r2SCAN+SOC predicts that a (100)-oriented surface of V₇Ru in I4/mmm, tetragonal (6.3 Å thin film) (remark: doubtful: it includes the strain energy of another functional's geometry) has a surface energy of 2.92 J/m2.
DFT-LDA predicts that substitutional tantalum on the germanium site in GeBi₂Te₄ in R-3m, rhombohedral (1/4 substitution) (remark: doubtful: the moment doesn't fit the electron count, so bands are partly filled on this k-mesh) has a net spin moment of the cell of 2.571 μB and a largest spin moment on one atom of 1.143 μB.